Simulation summary

[LAK on r2SCAN geometries] amorphous gallium zinc oxide with an atomic Ga:Zn ratio of 1:2, Zn atom (neighbours O at 1.83, 1.85 and 1.94 Å; nearest metal Zn at 2.86 Å; 2.7 Å from the defect) at an O vacancy (charge +2; the missing O was bonded to 1 Ga and 3 Zn; nearest metals Zn at 2.3 Å, Zn at 2.4 Å, Zn at 2.7 Å, Ga at 3.0 Å and Ga at 3.5 Å) (remark: such values missed their lab check; a learned potential made the glass): ⁶⁷Zn quadrupolar coupling constant C_Q = 59.0 MHz, EFG tensor asymmetry = 0.36
[LAK on r2SCAN geometries] amorphous gallium zinc oxide with an atomic Ga:Zn ratio of 1:5, Zn atom (bonded to 4 O; to 5 O without the defect; 2.03 Å from the defect) at an O vacancy holding one H (charge +1; as H on metal; the missing O was bonded to 4 Zn; nearest metals Zn at 1.9 Å, Zn at 2.0 Å, Zn at 2.0 Å, Zn at 2.4 Å and Zn at 3.1 Å) (remark: such values missed their lab check; a learned potential made the glass): ⁶⁷Zn quadrupolar coupling constant C_Q = -23.5 MHz
[r2SCAN] amorphous gallium zinc oxide with an atomic Ga:Zn ratio of 1:1, Zn atom (bonded to 5 O at 1.92 to 2.47 Å), defect-free quenched configuration #7 (remark: such values missed their lab check; a learned potential made the glass): ⁶⁷Zn quadrupolar coupling constant C_Q = -28.5 MHz, EFG tensor asymmetry = 0.25
[HSE06 on r2SCAN geometries] amorphous indium zinc oxide with an atomic In:Zn ratio of 1:2, Zn atom (bonded to 4 O at 1.94 to 2.06 Å), defect-free quenched configuration #6 (remark: such values missed their lab check; a learned potential made the glass): ⁶⁷Zn quadrupolar coupling constant C_Q = -25.5 MHz